Comparing methods with experiment: density

### beta-Ni(OH)2
| source | value | notes |
|---|---|---|
| HSE06 | 3.86 g/cm³ | calculated |
| PBE | 3.76 g/cm³ | calculated |
| r2SCAN | 4.01 g/cm³ | calculated |
| expt. | 3.95 g/cm³ | theophrastite, calculated from X-ray cell |
| expt. | 3.97 g/cm³ | β |
| expt. | 3.946 g/cm³ | β |
| expt. | 3.948 g/cm³ | β |

### SrAl2Si2O8 (C2/c)
| source | value | notes |
|---|---|---|
| r2SCAN | 3.07 g/cm³ | calculated |
| r2SCAN+rVV10 | 3.1 g/cm³ | calculated |
| expt. | 3.08 g/cm³ | monocelsian |

### rock-salt CsCl (Fm-3m)
| source | value | notes |
|---|---|---|
| PBE | 3.16 g/cm³ | calculated |
| PBEsol | 3.405 g/cm³ | calculated |
| r2SCAN | 3.25 g/cm³ | calculated |
| expt. | 3.23 g/cm³ | halite type, high-temperature phase |

### ZrI4 (P2/c)
| source | value | notes |
|---|---|---|
| r2SCAN+D3(BJ) | 4.809 g/cm³ | calculated |
| PBE+D3(BJ) | 4.997 g/cm³ | calculated |
| expt. | 4.793 g/cm³ | monoclinic |

### EuSO4 (Pnma)
| source | value | notes |
|---|---|---|
| r2SCAN | 5.36 g/cm³ | calculated |
| expt. | 5.409 g/cm³ | BaSO4 type, X-ray diffraction |
| expt. | 5.38 g/cm³ | BaSO4 type, X-ray diffraction |

### Sb2(HPO3)3 (P-1)
| source | value | notes |
|---|---|---|
| r2SCAN | 3.31 g/cm³ | calculated |
| r2SCAN+rVV10 | 3.47 g/cm³ | calculated |
| expt. | 3.33 g/cm³ | triclinic, single crystal |

### lizardite (Mg3Si2O5(OH)4) (P31m)
| source | value | notes |
|---|---|---|
| HSE06+D3 | 2.621 g/cm³ | calculated |
| HSE06 | 2.54 g/cm³ | calculated |
| r2SCAN | 2.58 g/cm³ | calculated |
| expt. | 2.601 g/cm³ | lizardite, 298 K |
| expt. | 2.55 g/cm³ | lizardite |
| expt. | 2.53 g/cm³ | lizardite |
| expt. | 2.57 g/cm³ | lizardite, average specific gravity of natural mineral |

### beta-Ga
| source | value | notes |
|---|---|---|
| r2SCAN | 6.38 g/cm³ | calculated |
| PBE | 6.038 g/cm³ | calculated |
| expt. | 6.22 g/cm³ | β, 256.85 K, at the melting point |